First-principles data

TaFe [R-3m]
functional: r2SCAN
compression modulus: 197 GPa

MoO4Pr [C2/c, no. 15]
functional: r²SCAN+U
compression modulus: 141 GPa